First-principles data

[r2SCAN+rVV10] trigonal La3Sb2Se (P-3m1, trigonal): La–Se nearest-neighbor distance = 3.14 angstrom, La–Sb nearest-neighbor distance = 3.20 angstrom
[r2SCAN+U+rVV10] cobalt bloom (Co3(AsO4)2·8H2O): H–O nearest-neighbor distance = 0.98 angstrom, As–O nearest-neighbor distance = 1.69 angstrom, Co–O nearest-neighbor distance = 2.02 angstrom
[r2SCAN] Tc2SbO6 (C2/c): Tc–O nearest-neighbor distance = 1.89 angstrom, Sb–O nearest-neighbor distance = 2.01 angstrom
[r2SCAN] langbeinite-type Rb2Cd2Be3F12: Be–F nearest-neighbor distance = 1.54 angstrom, Cd–F nearest-neighbor distance = 2.21 angstrom, Rb–F nearest-neighbor distance = 2.94 angstrom
[r2SCAN] Hf3IrGa3 (Cmcm): NN Ga–Ga separation = 2.43 angstrom, Ir–Ga nearest-neighbor distance = 2.49 angstrom, Hf–Ga nearest-neighbor distance = 2.69 angstrom
[r2SCAN+U] Li4Mn(BO3)2 (Pnnm): B–O nearest-neighbor distance = 1.36 angstrom, Li–O nearest-neighbor distance = 1.88 angstrom, Mn–O nearest-neighbor distance = 2.19 angstrom
[r2SCAN] orthorhombic BaCa2Si6 (Immm, orthorhombic): NN Si–Si separation = 2.30 angstrom, Ca–Si nearest-neighbor distance = 2.82 angstrom, Ba–Si nearest-neighbor distance = 3.69 angstrom
[r2SCAN] cubic TcTeS (F-43m, cubic): Tc–S nearest-neighbor distance = 2.31 angstrom, Tc–Te nearest-neighbor distance = 2.82 angstrom
[r2SCAN+U] triclinic Li5Ni4AlO10 (P1, triclinic): Al–O nearest-neighbor distance = 1.87 angstrom, Ni–O nearest-neighbor distance = 1.89 angstrom, Li–O nearest-neighbor distance = 2.01 angstrom
[r2SCAN] CaScPd2 (P4/mmm): Sc–Pd nearest-neighbor distance = 2.81 angstrom, Ca–Pd nearest-neighbor distance = 3.11 angstrom
[r2SCAN+rVV10] orthorhombic Ba2AgTe (Cmcm, orthorhombic): NN Ag–Ag separation = 2.96 angstrom, Ba–Te nearest-neighbor distance = 3.43 angstrom
[r2SCAN] orthorhombic BaRhH3 (C222_1, orthorhombic): Rh–H nearest-neighbor distance = 1.62 angstrom, Ba–H nearest-neighbor distance = 2.70 angstrom
[r2SCAN] tetragonal Mg4In4Ga (I4/mmm, tetragonal): Mg–In nearest-neighbor distance = 3.10 angstrom, Mg–Ga nearest-neighbor distance = 3.11 angstrom
[r2SCAN] tetragonal TbOCl (P4/nmm, tetragonal): Tb–O nearest-neighbor distance = 2.25 angstrom, Tb–Cl nearest-neighbor distance = 3.07 angstrom
[r2SCAN] monoclinic Ti7Mn2 (C2/m, monoclinic): Ti–Mn nearest-neighbor distance = 2.47 angstrom
[r2SCAN] tetragonal Rh2NiSn (I4/mmm, tetragonal): Rh–Ni nearest-neighbor distance = 2.68 angstrom, Rh–Sn nearest-neighbor distance = 2.68 angstrom
[r2SCAN+U] trigonal Ba3ZnU2O9 (P-3m1, trigonal): U–O nearest-neighbor distance = 2.10 angstrom, Zn–O nearest-neighbor distance = 2.14 angstrom, Ba–O nearest-neighbor distance = 2.93 angstrom
[r2SCAN] cubic CeOs2 (Fd-3m, cubic): NN Os–Os separation = 2.68 angstrom, Ce–Os nearest-neighbor distance = 3.15 angstrom
[r2SCAN] rhombohedral Ca3Pd8Ag (R3m, rhombohedral): NN Pd–Pd separation = 2.67 angstrom, Ca–Pd nearest-neighbor distance = 3.02 angstrom, Pd–Ag nearest-neighbor distance = 3.04 angstrom
[r2SCAN] Mg4AuZn (I422): Au–Zn nearest-neighbor distance = 2.67 angstrom, Mg–Au nearest-neighbor distance = 2.81 angstrom
[r2SCAN] monoclinic Ca2Sc3Sn4 (P2_1/c, monoclinic): Sc–Sn nearest-neighbor distance = 2.94 angstrom, Ca–Sn nearest-neighbor distance = 3.18 angstrom
[r2SCAN] Mg2Se3O8 (C2/c): Se–O nearest-neighbor distance = 1.67 angstrom, Mg–O nearest-neighbor distance = 2.02 angstrom
[r2SCAN] tetragonal La3Co2B2N3 (I4/mmm, tetragonal): B–N nearest-neighbor distance = 1.48 angstrom, Co–B nearest-neighbor distance = 2.11 angstrom, La–N nearest-neighbor distance = 2.55 angstrom
[r2SCAN] Cu3Ga7 (Im-3m): Cu–Ga nearest-neighbor distance = 2.52 angstrom, NN Ga–Ga separation = 2.52 angstrom
[r2SCAN+rVV10] monoclinic SnCl2·2H2O (P2_1/c, monoclinic): O–H nearest-neighbor distance = 0.97 angstrom, Sn–O nearest-neighbor distance = 2.31 angstrom, H–Cl nearest-neighbor distance = 2.35 angstrom, Sn–Cl nearest-neighbor distance = 2.53 angstrom
[r2SCAN] RuRh7Pt4 (P-3m1): NN Rh–Rh separation = 2.64 angstrom, Ru–Rh nearest-neighbor distance = 2.64 angstrom, NN Pt–Pt separation = 2.72 angstrom
[r2SCAN+rVV10] monoclinic Ag3RuI2Cl6 (C2/m, monoclinic): Ru–Cl nearest-neighbor distance = 2.33 angstrom, Ag–I nearest-neighbor distance = 2.76 angstrom, Ag–Cl nearest-neighbor distance = 2.78 angstrom
[r2SCAN] tetragonal Pd12Sn3As (P4/mmm, tetragonal): Pd–As nearest-neighbor distance = 2.77 angstrom, NN Pd–Pd separation = 2.77 angstrom, Pd–Sn nearest-neighbor distance = 2.81 angstrom
[r2SCAN] orthorhombic HfCu2Ga3 (Cmmm, orthorhombic): NN Cu–Cu separation = 2.50 angstrom, Cu–Ga nearest-neighbor distance = 2.60 angstrom, Hf–Ga nearest-neighbor distance = 2.75 angstrom
[r2SCAN+U] spessartine garnet Mn3Al2Si3O12: Si–O nearest-neighbor distance = 1.64 angstrom, Al–O nearest-neighbor distance = 1.90 angstrom, Mn–O nearest-neighbor distance = 2.25 angstrom
[r2SCAN] orthorhombic V2Pd6Zn (Fmmm, orthorhombic): V–Pd nearest-neighbor distance = 2.59 angstrom, Pd–Zn nearest-neighbor distance = 2.63 angstrom
[r2SCAN] tetragonal CaAuIn6 (P4/mmm, tetragonal): NN In–In separation = 2.75 angstrom, Au–In nearest-neighbor distance = 2.85 angstrom, Ca–In nearest-neighbor distance = 3.60 angstrom